Calculated properties

orthorhombic Ta4Nb4C7P (space group Imm2) was studied in DFT-PBE, where its mean separation ⟨d⟩ between carbon and its 6 closest neighbors equals 2.299 Å.

Within DFT-PBEsol, monoclinic Nb6O3Si2C (space group C2) is found to have a mean separation ⟨d⟩ between carbon and its 6 closest neighbors of 2.290 Å and a mean separation ⟨d⟩ between silicon and its 6 closest neighbors of 2.500 Å.

monoclinic HfZr7C8 (space group C2/m) was studied in DFT (r2SCAN), where its mean separation ⟨d⟩ between carbon and its 6 closest neighbors equals 2.352 Å.

monoclinic Ta4Nb2C3 (space group Cm) was studied in DFT-PBEsol, where its mean separation ⟨d⟩ between carbon and its 6 closest neighbors equals 2.173 Å.

Within DFT-PBE, monoclinic Hf2Nb4B2C3 (space group C2) is found to have a mean separation ⟨d⟩ between carbon and its 6 closest neighbors of 2.262 Å and a mean separation ⟨d⟩ between boron and its 6 closest neighbors of 2.294 Å.

orthorhombic Hf3C2N (space group Immm) was studied in DFT-PBE, where its mean separation ⟨d⟩ between carbon and its 6 closest neighbors equals 2.302 Å.

Within DFT-PBEsol, triclinic Ta4Nb2C2N (space group P1) is found to have a mean separation ⟨d⟩ between carbon and its 6 closest neighbors of 2.168 Å.

orthorhombic Ta2Nb2C3N (space group Cmm2) was studied in DFT-PBE, where its mean separation ⟨d⟩ between carbon and its 6 closest neighbors equals 2.262 Å.

orthorhombic Nb8CN5 (space group C222) was studied in DFT (LDA), where its mean separation ⟨d⟩ between carbon and its 6 closest neighbors equals 2.147 Å.

Within DFT-PBEsol, orthorhombic Ti3C2N (space group Immm) is found to have a mean separation ⟨d⟩ between carbon and its 6 closest neighbors of 2.132 Å.